Calculations on the recoil ejection of Hf from the surface of amorphous HfO2 with 2 Cl substituted for each O at 0.8 per nm², from the bare surface (kick along the outward normal to Hf, 5 Hf-O and 1 Hf-Cl bonds to the surface, 1.50 Å below the highest atom, 1.19 nm² cell at 0 K) with r²SCAN (remark: a learned potential made the glass) yield a mean length of its Hf-O bonds to the surface before the kick of 2.10 angstrom, a r(Hf–Cl) of the bond to the substrate prior to the kick of 2.56 angstrom, an atoms-in-molecules (AIM) charge on the kicked Hf before the impulse of 2.55 e, a mean Bader charge on the bonded Cl neighbors before the kick of -0.68 e and a mean Bader charge on the bonded O neighbors before the kick of -1.27 e.